Crystal  Case  Functional  Remark  O 1s binding energy shift in the initial-state approximation, relative to the O mean in the pristine film [eV]  Initial-state contribution to the O 1s binding energy shift, referenced to the same atom with no defect present [eV]
amorphous InGaZnO4 (cooled at 3 K/ps)  O atom (bonded to 2 Ga and 2 Zn; 3.95 Å from the defect) at interstitial H (charge -1; as H on metal; nearest metals Zn at 1.7 Å, Ga at 1.8 Å, Ga at 3.0 Å, Zn at 3.3 Å and Ga at 3.3 Å)  r²SCAN  not checked against measurements; a learned potential made the glass; usually not the lowest form at this charge; includes a lasting rearrangement of the glass; without the cell's charged background, about 0.2 eV higher per unit of positive charge; with the core hole its sign may differ  0.79  0.08